| Compound | Symmetry | Case | Method | Result |
|---|---|---|---|---|
| SiGe5N8 | Pm | -0.75% uniaxial strain along [001] | GGA-PBEsol | strain energy Es 0.471 meV/atom; uniaxial normal stress (compression negative) -1.634 GPa |
| ordered In0.4Ga0.2Al0.4P | R3m | [1-100] axis strained uniaxially by +2.4% | GGA-PBEsol | strain energy Es 4.244 meV/atom; uniaxial normal stress (compression negative) 2.562 GPa |
| GaSb | - | [001] axis strained uniaxially by -1.6% | PET-OMAD-S+D3(BJ) (machine-learned potential) | strain energy Es 0.963 meV/atom; uniaxial normal stress (compression negative) -0.690 GPa |
| CaCu5-type SrCu5 | - | (0001) plane strained biaxially by -1% | PET-OMAD-S (machine-learned potential) | strain energy Es 1.361 meV/atom; mean biaxial stress (tension positive) -1.452 GPa |